Computed values

amorphous InGaZnO4 generated with a cooling rate of 3 K/ps, Ga atom (neighbours O at 1.84, 1.85, 1.88 and 1.89 Å; nearest metal Zn at 2.98 Å; 3.36 Å from the defect) at interstitial H (charge +1; as a hydroxyl; nearest metals Zn at 2.3 Å, In at 2.7 Å, In at 2.7 Å, In at 2.8 Å and Zn at 3.0 Å)
functional: HSE06 ΔSCF on r2SCAN geometries
remark: not checked against measurements; a learned potential made the glass; without the cell's charged background, about 0.2 eV higher per unit of positive charge
gallium 2p core-level binding energy minus its mean value in the film without defects: -0.03 eV

amorphous In-Ga oxide (In:Ga = 1:5), Ga atom (neighbours O at 1.82, 1.83, 1.85 and 1.92 Å; nearest metal Ga at 2.80 Å; 2.62 Å from the defect) at interstitial H (charge +1; as a hydroxyl; nearest metals Ga at 2.4 Å, Ga at 2.6 Å, In at 2.7 Å, Ga at 2.9 Å and Ga at 3.6 Å)
functional: LAK ΔSCF on r2SCAN geometries
remark: not checked against measurements; a learned potential made the glass; without the cell's charged background, about 0.2 eV higher per unit of positive charge
gallium 2p core-level binding energy minus its mean value in the film without defects: 0.16 eV

beta-Ga2O3 (C2/m), silicon at the gallium position neighboring interstitial hydrogen, charge 0, on the Ga site with 4 O at 1.84 to 1.87 Å, atom: Ga with 1 H at 1.74 Å and 4 O at 1.86 to 1.93 Å, 1.7 Å from the defect
functional: r2SCAN ΔSCF
remark: such values missed their lab check, which had only other elements
Ga 2p binding energy shift with respect to the corresponding site in the pristine bulk: -0.24 eV
Ga 2p XPS chemical shift vs. the mean of all gallium sites in the defect-free crystal: -0.19 eV
initial-state contribution to the Ga 2p core-level shift relative to the same site in the perfect crystal: -0.16 eV
final-state contribution to the Ga 2p core-level shift relative to the same site in the perfect crystal: -0.08 eV

amorphous In-Ga-Zn oxide (In:Ga:Zn = 1:3:2), Ga atom (neighbours O at 1.81, 1.83 and 1.84 Å; H at 1.68 Å; nearest metal Ga at 2.86 Å; 1.68 Å from the defect) at an O vacancy holding two H (charge +2; as one H on metal and a hydroxyl; the missing O was bonded to 2 Ga and 1 Zn; nearest metals Ga at 1.9 Å, Ga at 2.0 Å, Zn at 2.9 Å, Ga at 3.3 Å and Ga at 3.3 Å)
functional: LAK ΔSCF on r2SCAN geometries
remark: not checked against measurements; a learned potential made the glass; without the cell's charged background, about 0.2 eV higher per unit of positive charge
gallium 2p core-level binding energy minus its mean value in the film without defects: 0.77 eV

a-In–Ga–Zn–O with cation ratio In:Ga:Zn = 2:1:1, Ga atom (with a share of the trapped electrons; neighbours O at 1.88, 1.92 and 1.99 Å; nearest metal Zn at 2.55 Å; 1.58 Å from the defect) at an O vacancy holding one H (charge -1; as H on metal; the missing O was bonded to 1 Ga and 2 Zn; nearest metals Zn at 1.6 Å, Ga at 1.6 Å, Zn at 2.2 Å, Zn at 2.6 Å and In at 3.3 Å)
functional: HSE06 ΔSCF on r2SCAN geometries
remark: not checked against measurements; a learned potential made the glass; the structure isn't a minimum in HSE06; it may ionize in a larger cell; metals trap two of the electrons, and in HSE06 such forms are almost never as stable as charge +1; without the cell's charged background, about 0.2 eV higher per unit of positive charge
gallium 2p core-level binding energy minus its mean value in the film without defects: -0.79 eV

a-In–Ga–Zn–O with cation ratio In:Ga:Zn = 2:3:1, Ga atom (neighbours O at 1.80, 1.85, 1.89 and 1.89 Å; nearest metal Ga at 2.91 Å; 2.92 Å from the defect) at interstitial H (charge +1; as a hydroxyl; nearest metals Ga at 2.6 Å, Zn at 2.6 Å, Ga at 2.6 Å, Ga at 2.9 Å and Ga at 3.3 Å)
functional: r2SCAN ΔSCF
remark: not checked against measurements; a learned potential made the glass; without the cell's charged background, about 0.2 eV higher per unit of positive charge
gallium 2p core-level binding energy minus its mean value in the film without defects: 0.52 eV

polar-oriented GaN with SiO2 overlayers, Ga atom (bonded to 1 H at 1.88 Å and 4 N at 1.97 to 2.00 Å; bonded to the added H; 4.0 Å into the GaN from the interface at the N face (000-1) of GaN) at interstitial H (charge -1; 4.6 Å into the GaN from the interface at the N face (000-1) of GaN) in a stack
functional: r2SCAN ΔSCF on HSE06 geometries
remark: atoms' shifts narrowly missed their lab check; one small model of the interface
Ga 2p core-level shift relative to the mean binding energy inside defect-free GaN: -0.60 eV

a-In–Ga–Zn–O with cation ratio In:Ga:Zn = 10:1:1, Ga atom (neighbours O at 1.89, 1.91, 1.95, 1.95 and 1.99 Å; nearest metal In at 2.98 Å), defect-free quenched configuration #2
functional: LAK ΔSCF on r2SCAN geometries
remark: not checked against measurements; a learned potential made the glass
gallium 2p core-level binding energy minus its mean value in the film without defects: 0.02 eV